HoMgIn (space group P-62m)
functional: r²SCAN
volume: 24.9 Å³/atom

BaCN2 (space group R-3m)
functional: HSE06
volume: 20.4 Å³/atom